Calculated properties

HSE06-D3(BJ)//r2SCAN+rVV10 predicts that the reaction Mg* + 2 Cl* + 2 CNCH3(g) → Mg vacancy + MgCl2(CNCH3)2(g) at a top Mg atom (originally bonded to 5 Cl) on MgCl2(10-14) surface (1.56 nm² cell) (remark: not checked against measurements) has an overall reaction energy per atom removed of 1.57 eV.
HSE06 on r2SCAN geometries predicts that an O atom (bonded to 1 Ga and 2 Zn; 3.72 Å from the defect) at an O vacancy (charge +2; the missing O was bonded to 1 Ga and 3 Zn; nearest metals Zn at 2.0 Å, Zn at 2.4 Å, Zn at 2.6 Å, Ga at 2.6 Å and Zn at 3.0 Å) in Ga-Zn-O in the amorphous phase (Ga:Zn at. ratio 1:5) (remark: such values missed their lab check; a learned potential made the glass) has a quadrupole coupling C_Q of ¹⁷O of 3.69 MHz.
HSE06 on r2SCAN geometries gives S_Ge at the perfect screw dislocation in Ge (Fd-3m, no. 227) (Burgers vector 1/2⟨110⟩, line along ⟨110⟩, core structure: glide set, reconstructed with a double period, one defect per 16.1 Å of line) (remark: the same calculation in r2SCAN missed its lab check in Si; the clean core has a lower form, which was corrected for; an electronic state is unsure) a binding energy to the dislocation (positive if they attract, Fermi level 0.17 eV above the valence band) of 1.24 eV and a binding energy to the dislocation (positive if they attract, Fermi level 0.42 eV above the valence band) of 1.65 eV.
r²SCAN gives GaAlAs2 (P-4m2) with a substitutional Mg concentration of 6.8×10²⁰/cm³ (6.25% of Al lattice sites) (ordered alloy, periodic array of neutral dopants, at the undoped r2SCAN lattice, no spin-orbit coupling) (remark: the same calculation in HSE06 missed its lab check) a rise of the absorption edge of 0.223 eV, an optical effective mass of the holes of 0.504 m_e and a unscreened plasma energy of 1.37 eV.
PBEsol (partly with r2SCAN force constants) + T-matrix and Boltzmann transport gives interstitial Fe in wurtzite GaN (P63mc) (charge +3, 5 unpaired electrons, no free-carrier scattering, 1e20 defects/cm³, averaged over directions) (remark: the same calculation in r2SCAN missed its lab check on dopants that give free carriers; the defect's scattering is probably a little low; leaves out scattering by the defect's spin or reorientation) a lattice thermal conductivity at 300 K (free paths limited by boundaries to 20 nm) of 13.2 W/(m K), a lattice thermal conductivity at 300 K (free paths limited by boundaries to 100 nm) of 25.1 W/(m K) and a lattice thermal conductivity at 300 K (free paths limited by boundaries to 1000 nm) of 47.1 W/(m K).
ωB97M-V//ωB97X-D3(BJ) gives an intermediate of the gas-phase ligand exchange WO(CH3)Cl3 + Al(CH3)3 → WO(CH3)2Cl2 + Al(CH3)2Cl (singlet, with both the old and the new bonds) (remark: not checked against measurements) an enthalpy at 298 K relative to the separated reactants of -28.6 kJ/mol.
HSE06 (partly with r2SCAN force constants) + T-matrix and Boltzmann transport predicts that As substituting for N in β-Si3N4 (6h N site, charge -2, As relaxed off the site, no free-carrier scattering, 1e20 defects/cm³, averaged over directions) (remark: the same calculation in r2SCAN missed its lab check on dopants that give free carriers; the defect's scattering is probably a little low; may not be converged in the phonon mesh; this method makes the pure crystal's conductivity far too high; a defect's relative effect may be much too large) has a reduction of the lattice thermal conductivity at 300 K of 70 %.
PBEsol ΔSCF on r2SCAN+rVV10 geometries gives a C atom (bonded to 3 H and Ga; C-Ga 1.96 Å) of intact adsorbed GaMe3 on clean (110)-oriented GaAs surface (coverage 0.74 per nm²) (remark: not checked against measurements; at best metastable, as a reacted form is lower) a core-level C 1s binding-energy shift (relative to C bonded to 3 H and Ga in gaseous GaMe3) of -1.44 eV.
HSE06-D3(BJ)//r2SCAN+rVV10 gives the etch step *HfBr + HBr(g) → *HfBr-Br + H (on 1 O), where Br is shared with Hf (HBr splitting its H-Br bond; once the site has reacted with 1 HBr) on bare monoclinic HfO2(-111) (1.31 nm² cell) (remark: not checked against measurements) an adsorption energy before reaction (negative if bound) of -0.81 eV.
r²SCAN predicts that interstitial Fe in wurtzite BeO (P63mc) has a Bader charge of the Fe atom (defect charge +4) of 1.74 e, a Bader charge of the Fe atom (defect charge +1) of 0.71 e, a Bader charge of the Fe atom (defect charge 0) of 0.07 e, a Bader charge of the Fe atom (defect charge -2) of -1.38 e and a Bader charge of the Fe atom (defect charge -4) of -1.57 e.
DD-r2SCAN predicts that an O-site vacancy paired with Ga substituting for Hf in HfZrO4 (Pc, no. 7) (on the O site with 2 Hf + 1 Zr neighbours at a mean 2.11 Å, net spin 0 μB at charge +1 and 1 μB at charge 0, in a metastable form at charge +1) (remark: one charge is never the lowest (negative U); such barriers missed their lab check, and real ones can be far lower) has a classical capture barrier from the configuration-coordinate curves (electron capture at charge +1) of 0.17 eV and a Marcus capture barrier (electron capture at charge +1) of 0.05 eV.
r²SCAN gives substitutional Mg on the Al site at the Σ3 (111)[1-10] symmetric tilt grain boundary of CsCl-type NiAl (one solute atom per 0.57 nm²) (remark: not checked against measurements) a segregation energy from a substitutional site in bulk NiAl (negative if bound) (most stable site) of -0.33 eV.
GGA-PBEsol predicts that polar orthorhombic (Pca21) Hf0.5Zr0.5O2 with Sc on 3.12% of the cation sites and P on 3.12% of the cation sites (stress-free, one quasi-random Hf15Zr15ScPO64 cell, uniform polarization reversal with oxygen crossing the cation planes, through Pbcm) (remark: not checked against measurements) has a switching barrier of 154.1 meV per formula unit, an energy of the reversed state relative to the start, with the dopants left in place of 2.2 meV per formula unit and a spontaneous polarization (half the charge switched along c) of 73.8 μC/cm².
harmonic transition-state theory on optB88-vdW//rev-vdW-DF2 gives SiClF3* scission to SiClF2* + F* on Si-terminated ZrSi2 (021) (axis convention c < a < b) (remark: the same calculation in rev-vdW-DF2 missed its lab check on barriers; the saddle is mainly another motion than the bond's breaking) a log10 of the forward rate constant in s⁻¹ (200 °C) of 8.3, a log10 of the forward rate constant in s⁻¹ (300 °C) of 8.9, a log10 of the forward rate constant in s⁻¹ (400 °C) of 9.3, a log10 of the backward rate constant in s⁻¹ (300 °C, per site at unit coverages) of 2.1 and a log10 of the reaction probability per collision from the gas (300 °C) of -4.2.
RPBE on rescaled rev-vdW-DF2 geometries predicts that a single Rh dopant replacing a host atom 4.6 Å under the Ru(10-10) surface (remark: the same calculation in rev-vdW-DF2 missed its lab check on pure metals) has a substitution energy (Rh taken from solid Rh, Ru returned to solid Ru) of -0.05 eV.
r2SCAN molecular dynamics gives one impact of a neutral 25 eV Ar atom on clean Si(100) (p(2×2), buckled dimers) (incident at 55° from the normal, on a line that passes 0.80 Å from Si at the top and 1.31 Å from Si 1.4 Å below the top, slab at 0 K, depths below the host's highest atom, negative above it) (remark: one trajectory, not a mean) a gain in potential energy (at 43.6 fs) of 2.15 eV, a gain in potential energy (at 72.8 fs) of 8.04 eV, a gain in potential energy (at 102.1 fs) of 11.00 eV, a gain in potential energy (at 131 fs) of 12.61 eV, a gain in potential energy (at 160.1 fs) of 10.52 eV and a gain in potential energy (at 201.3 fs) of 8.99 eV.
r²SCAN predicts that an O atom (bonded to 3 Ga; 2.68 Å from the defect) at an O vacancy with one H 2.9 Å away (charge -1; as H on metal; the missing O was bonded to 4 Ga; the metals nearest to the vacant site are Ga at 1.4 Å, Ga at 1.5 Å, Ga at 2.4 Å, Ga at 3.5 Å and Ga at 3.8 Å) in In-Ga-O in the amorphous phase (In:Ga at. ratio 1:5) (remark: not checked against measurements; a learned potential made the glass; metals trap two of the electrons, and in HSE06 such forms are almost never as stable as charge +1; without the cell's charged background, about 0.2 eV higher per unit of positive charge; with the core hole its sign may differ) has an initial-state O 1s binding-energy shift (relative to its element's mean in the defect-free film) of 0.17 eV and an initial-state O 1s binding-energy shift (relative to the same atom without the defect) of 0.05 eV.
r2SCAN ΔSCF on HSE06 geometries predicts that a Ge atom (bonded to 3 Si at 2.40 to 2.66 Å and 1 Ge at 2.45 Å; 2.1 Å from the defect's centre; 6.6 Å into the Si0.5Ge0.5 from the interface) at a Ge vacancy (charge -2; 7.8 Å into the Si0.5Ge0.5 from the interface) in a stack of pseudomorphic Si0.5Ge0.5 on Si(001) (remark: atoms' shifts narrowly missed their lab check; one small model of the interface) has a core-level Ge 2p binding-energy shift (relative to the same atom without the defect) of -0.85 eV.
PBEsol on rescaled r2SCAN geometries gives a substrate-free layer, 1.68 nm thick, parallel to the (100) plane of PtSi (Pnma, no. 62) (24 atomic layers, both faces Si-terminated and cut 0.96 Å above the next Pt layer) a density of states at the Fermi level of 0.253 states/(eV atom).
r²SCAN predicts that an O atom (bonded to 3 In and 1 Ga; 3.12 Å from the defect) at an O vacancy holding one H (charge +1; as H on metal; the missing O was bonded to 3 In; nearest metals In at 2.1 Å, In at 2.3 Å, In at 2.5 Å, In at 3.1 Å and In at 3.2 Å) in amorphous InGaZnO_x (In/Ga/Zn molar ratio 4/1/1) (remark: not checked against measurements; a learned potential made the glass; without the cell's charged background, about 0.2 eV higher per unit of positive charge; with the core hole its sign may differ) has an initial-state O 1s binding-energy shift (relative to its element's mean in the defect-free film) of -0.17 eV and an initial-state O 1s binding-energy shift (relative to the same atom without the defect) of 0.17 eV.
ωB97M-V/SMD//B3LYP-D4 gives the third saddle point along the reaction path for Ga–P bond rupture by H3PO4 in water-solvated Ga(OH)2(H2O)-PH2 (cluster model for GaP) (2 further explicit waters, etchant at 1 mol/L, a path on which the metal first binds the new group; at this point: Ga-P breaks) a Ga-P Wiberg bond order (bond to the leaving group) of 0.23, an intrinsic atomic orbital charge on the central Ga of 1.31 e and an intrinsic atomic orbital charge on the leaving P of 0.12 e.
optB86b-vdW on r2SCAN geometries predicts that interstitial Au in Ta4N3 (I4/mmm) (vacancy-ordered rock-salt structure) (remark: not checked against measurements) has a solution energy (against bulk Au) of 5.79 eV.
PBEsol on HSE06 geometries predicts that a Zn interstitial defect in zinc-blende SiGe (an ordered alloy, charge +1, spin 1/2, about Td symmetry, nucleus: Ge with 4 Si at 2.40 Å, 4.81 Å from the atom with the most spin, mean of 4 alike) (remark: another electronic state than HSE06's; not a gapped ground state in this method; the isotropic part lacks core polarization) has an isotropic ⁷³Ge hyperfine coupling a of 0.20 MHz and an axial ⁷³Ge hyperfine coupling b (A∥ = a + 2b) of 0.00 MHz.
PBEsol ΔSCF on r2SCAN+rVV10 geometries gives a C atom (bonded to 3 H and O) of intact adsorbed MeOH on clean α-Al2O3(1-102) (coverage 0.82 per nm²) a core-level C 1s binding energy (from the vacuum level of the adsorbate-free surface, calibrated to one measured line) of 291.97 eV.
r²SCAN gives N substituting for O paired with Hf substituting for La in hexagonal La2O3 (charge 0, at a 4-fold site of O, C3v symmetry, local vibrational mode: the highest of 3, mainly a stretch of Hf-N) a share of the mode's kinetic energy (on the defect's N) of 0.69, a share of the mode's kinetic energy (on an O 2.80 Å from the defect's N, the higher in share of 2 such) of 0.09, a share of the mode's kinetic energy (on an O 2.80 Å from the defect's N, the lower in share of 2 such) of 0.09, a share of the mode's kinetic energy (on an O 2.81 Å from the defect's N) of 0.09, a share of the mode's kinetic energy (on a Hf 1.96 Å from the defect's N) of 0.02 and an angle of the motion from the c axis (for the defect's N) of 0 degrees.
r²SCAN gives a Zn atom (bonded to 5 O; 3.35 Å from the defect) at interstitial H (charge -1; as H on metal; nearest metals Ga at 1.6 Å, Ga at 1.6 Å, Ga at 2.5 Å, Ga at 3.1 Å and Ga at 3.3 Å) in amorphous In-Ga-Zn oxide (In:Ga:Zn = 1:4:1) (remark: not checked against measurements; a learned potential made the glass; usually not the lowest form at this charge; includes a lasting rearrangement of the glass; without the cell's charged background, about 0.2 eV higher per unit of positive charge; with the core hole its sign may differ) an initial-state Zn 1s binding-energy shift (relative to its element's mean in the defect-free film) of -0.27 eV and an initial-state Zn 1s binding-energy shift (relative to the same atom without the defect) of 0.27 eV.
RPBE gives diffusion of Ni-site vanadium via Ni vacancies in fcc Ni (path: the lowest for long-range travel) a migration barrier of 1.01 eV.
r²SCAN gives an O atom (bonded to 1 In and 3 Zn; 2.68 Å from the defect) at an O vacancy with one H 2.5 Å away (charge -1; as H on metal; the missing O was bonded to 1 In and 3 Zn; the metals nearest to the vacant site are In at 1.6 Å, Zn at 1.8 Å, Zn at 1.8 Å, Zn at 2.1 Å and In at 3.4 Å) in In-Zn-O in the amorphous phase (In:Zn at. ratio 1:2) (remark: not checked against measurements; a learned potential made the glass; it may ionize in a larger cell; metals trap two of the electrons, and in HSE06 such forms are almost never as stable as charge +1; without the cell's charged background, about 0.2 eV higher per unit of positive charge; with the core hole its sign may differ) an initial-state O 1s binding-energy shift (relative to its element's mean in the defect-free film) of 0.13 eV and an initial-state O 1s binding-energy shift (relative to the same atom without the defect) of 0.18 eV.
rev-vdW-DF2 predicts that SiH3 adsorbed on silicon-terminated RhSi(011) with the MnP structure (lattice axes b < a < c) and a precoverage of 8.8 Cl per nm² (1.58 nm² cell) has a shortest bond from adsorbate Si to surface Rh of 2.37 Å, a shortest bond from adsorbate H to surface Rh of 1.69 Å and a longest Si-H bond length within the adsorbate of 1.73 Å.
TASK on r2SCAN geometries gives GaAlAs2 (P-4m2) with a substitutional Be concentration of 6.8×10²⁰/cm³ (6.25% of Al lattice sites) (ordered alloy, periodic array of neutral dopants, at the undoped r2SCAN lattice, no spin-orbit coupling) (remark: the same calculation in HSE06 missed its lab check) a computed change in the band gap on doping (between the host-like band edges) of -0.040 eV.
r2SCAN+rVV10 gives Pt substituting for Mo in 2H-MoSe2 (P63/mmc, no. 194) (remark: the spin is unsure) a unpaired electrons (charge +1) of 1, a unpaired electrons (charge -1) of 1, a unpaired electrons (charge -2) of 0.0, a local moment on the Pt atom (charge +1, in its PAW sphere) of 0.04 μB and a local moment on the Pt atom (charge -1, in its PAW sphere) of 0.05 μB.
HSE06 on r2SCAN+rVV10 geometries predicts that an SnS-type monolayer of Pb2SeTe (Pb and Se above, Pb and Te below) (relaxed from a polar start) (remark: not checked against measurements) has a valence band maximum relative to the vacuum above (at 0.89 of the way from Γ to X) of -4.566 eV and a conduction band minimum relative to the vacuum above (at 0.89 of the way from Γ to X) of -3.042 eV.